Calculated properties

Task: estimate the r2SCAN+U result for monoclinic Br2 Ce1 Cl1 (space group P2_1/m).
Answer: band centre from the valence band top (filled shells, Cl 3p) -2.92 eV

Q: What does r2SCAN+rVV10 give for monoclinic Ac1 Cl6 Na1 Rb2 (space group P2_1/c)?
A: The band centre from the valence band top (filled shells, Cl 3p) is -0.60 eV.

Q: What does r2SCAN+rVV10 give for C12H22IPSi (space group P21)?
A: The band centre from the valence band top (filled shells, I 5p) is -0.08 eV.

Q: What does r2SCAN+U+rVV10 give for rhombohedral Br8 Mn3 Sn1 (space group R-3m)?
A: The band centre from the valence band top (filled shells, Br 4p) is -2.95 eV.

Q: What does r2SCAN give for BeGeAs2 (space group I-42d)?
A: The band centre from the valence band top (filled shells, As 4p) is -3.28 eV.

Task: estimate the r2SCAN+rVV10 result for Ba2SiTe4 (space group P21/m).
Answer: band centre from the valence band top (filled shells, Te 5p) -1.86 eV

Q: What does r2SCAN+rVV10 give for BaEuH2I2 (space group P4mm)?
A: The band centre from the valence band top (filled shells, H 1s) is -3.54 eV, the electrons per atom (filled shells, I 5p) is 5.5 and the band centre from the valence band top (filled shells, I 5p) is -4.11 eV.

Task: estimate the r2SCAN+rVV10 result for triclinic Cs2 Se3 Sn2 (space group P-1).
Answer: band centre from the valence band top (filled shells, Se 4p) -1.93 eV

Task: estimate the r2SCAN+rVV10 result for monoclinic Br2 Cl4 K2 Zr1 (space group C2/m).
Answer: band centre from the valence band top (filled shells, Cl 3p) -1.58 eV

Q: What does r2SCAN+rVV10 give for CsPaSe2Cl (space group P21/m)?
A: The band centre from the valence band top (filled shells, Se 4p) is -2.86 eV, the electrons per atom (filled shells, Cl 3p) is 5.4 and the band centre from the valence band top (filled shells, Cl 3p) is -4.41 eV.

Task: estimate the r2SCAN+rVV10 result for orthorhombic Ba1 Se4 Sn1 Sr1 (space group Ama2).
Answer: band centre from the valence band top (filled shells, Se 4p) -1.40 eV

Task: estimate the r2SCAN+rVV10 result for hexagonal Ba4 Cl1 Ge3 Na1 S10 (space group P6_3).
Answer: band centre from the valence band top (filled shells, S 3p) -1.98 eV, electrons per atom (filled shells, Cl 3p) 5.8 and band centre from the valence band top (filled shells, Cl 3p) -3.03 eV

Task: estimate the r2SCAN result for Ca2GeAs2 (space group P21/c).
Answer: band centre from the valence band top (filled shells, As 4p) -2.03 eV

Q: What does r2SCAN+rVV10 give for tetragonal ordered Cs0.5K0.5EuBi (space group P4mm)?
A: The band centre from the valence band top (filled shells, Eu 4f) is -0.09 eV, the electrons per atom (filled shells, Bi 6s) is 1.6, the band centre from the valence band top (filled shells, Bi 6s) is -10.21 eV, the electrons per atom (filled shells, Bi 6p) is 4.1 and the band centre from the valence band top (filled shells, Bi 6p) is -1.60 eV.

Q: What does r2SCAN+rVV10 give for cubic ordered CsSn0.25Ge0.75Cl3 (space group Im-3m)?
A: The band centre from the valence band top (filled shells, Ge 4s) is -7.48 eV, the electrons per atom (filled shells, Ge 4p) is 1.6, the electrons per atom (filled shells, Cl 3p) is 5.5 and the band centre from the valence band top (filled shells, Cl 3p) is -4.25 eV.

Task: estimate the r2SCAN+rVV10 result for BaLa2Se4 (space group Cmcm).
Answer: band centre from the valence band top (filled shells, Se 4p) -1.33 eV

Task: estimate the r2SCAN+rVV10 result for rhombohedral B1 Cl20 Cs3 Zr7 (space group R-3c).
Answer: band centre from the valence band top (filled shells, Cl 3p) -4.34 eV

Q: What does r2SCAN+rVV10 give for monoclinic Np1 Rb2 S6 Sr2 (space group C2/m)?
A: The band centre from the valence band top (filled shells, S 3p) is -1.32 eV.

Q: What does r2SCAN+rVV10 give for triclinic Au1 Cl8 Te1 (space group P-1)?
A: The band centre from the valence band top (filled shells, Cl 3p) is -2.08 eV.

Q: What does r2SCAN+rVV10 give for orthorhombic Cl4 Hg1 Tl2 (space group Pbam)?
A: The band centre from the valence band top (filled shells, Cl 3p) is -2.04 eV.

Q: What does r2SCAN+rVV10 give for rhombohedral Bi1 I6 Na2 Rb1 (space group R3)?
A: The band centre from the valence band top (filled shells, I 5p) is -0.96 eV.

Task: estimate the r2SCAN+rVV10 result for orthorhombic Ag1 In1 Se1 Te1 (space group I2_12_12_1).
Answer: band centre from the valence band top (filled shells, Te 5s) -11.12 eV, electrons per atom (filled shells, Te 5p) 4.5, band centre from the valence band top (filled shells, Te 5p) -2.49 eV, electrons per atom (filled shells, Se 4p) 4.7 and band centre from the valence band top (filled shells, Se 4p) -2.91 eV

Task: estimate the r2SCAN+rVV10 result for orthorhombic Ag2 Rb1 S4 Ta1 (space group Ama2).
Answer: band centre from the valence band top (filled shells, S 3p) -2.66 eV

Q: What does r2SCAN+rVV10 give for monoclinic Hg1 Se1 Te1 Tl2 (space group P2_1/m)?
A: The band centre from the valence band top (filled shells, Te 5s) is -10.89 eV, the electrons per atom (filled shells, Te 5p) is 4.6, the band centre from the valence band top (filled shells, Te 5p) is -2.08 eV, the electrons per atom (filled shells, Se 4p) is 4.6 and the band centre from the valence band top (filled shells, Se 4p) is -2.08 eV.

Q: What does r2SCAN+rVV10 give for monoclinic C12H12CoS (space group C2)?
A: The band centre from the valence band top (filled shells, S 3p) is -4.27 eV.

Task: estimate the r2SCAN+rVV10 result for rhombohedral Cl8 In3 K3 Mg1 (space group R-3m).
Answer: band centre from the valence band top (filled shells, Cl 3p) -2.45 eV

Task: estimate the r2SCAN+rVV10 result for cubic Ca6 Te8 Th1 (space group Fm-3m).
Answer: band centre from the valence band top (filled shells, Te 5p) -1.54 eV

Q: What does r2SCAN+rVV10 give for rhombohedral Br6 Cd1 Ge1 Tl2 (space group R3)?
A: The band centre from the valence band top (filled shells, Ge 4s) is -6.20 eV, the electrons per atom (filled shells, Ge 4p) is 1.6, the electrons per atom (filled shells, Br 4p) is 5.4 and the band centre from the valence band top (filled shells, Br 4p) is -2.18 eV.

Q: What does r2SCAN+U+rVV10 give for triclinic Cl2 I4 Mo1 Tl2 (space group P-1)?
A: The band centre from the valence band top (filled shells, I 5p) is -1.72 eV, the electrons per atom (filled shells, Cl 3p) is 5.4 and the band centre from the valence band top (filled shells, Cl 3p) is -2.56 eV.

Q: What does r2SCAN+rVV10 give for cubic ordered AlSb0.25As0.75 (space group P-43m)?
A: The band centre from the valence band top (filled shells, As 4s) is -10.91 eV, the electrons per atom (filled shells, As 4p) is 3.9 and the band centre from the valence band top (filled shells, As 4p) is -2.76 eV.

Task: estimate the r2SCAN result for orthorhombic Au1 Ba1 S1 Sc1 Se2 (space group Cmcm).
Answer: band centre from the valence band top (filled shells, Se 4p) -2.75 eV, electrons per atom (filled shells, S 3p) 5.0 and band centre from the valence band top (filled shells, S 3p) -3.38 eV

Task: estimate the r2SCAN+rVV10 result for orthorhombic Bi2 Ga1 Rb3 (space group Ibam).
Answer: band centre from the valence band top (filled shells, Bi 6s) -9.97 eV, electrons per atom (filled shells, Bi 6p) 4.1 and band centre from the valence band top (filled shells, Bi 6p) -1.11 eV